Simulation summary

crystal & system & functional & remark & stable charge state for E$_F$ from E$_V$ to E$_C$ in ZnO [e] \\
\hline
an O vacancy with added Cl near the interface of amorphous Al2O3 on ZnO(11-20) & 0.5 Å into the amorphous Al2O3 from interface 1 & r2SCAN meta-GGA & one site in one model; shallow levels aren't counted & 1 \\